| Formula | Space group | Functional | Result |
|---|---|---|---|
| Ti<sub>6</sub>IrPt<sub>5</sub> | C2/m | r2SCAN | nearest neighbours (Ti–Ir) 2.73 Å; nearest neighbours (Ti–Pt) 2.74 Å |
| Sm<sub>3</sub>DyO<sub>6</sub> | R-3 | r2SCAN | nearest neighbours (Dy–O) 2.24 Å; nearest neighbours (Sm–O) 2.28 Å |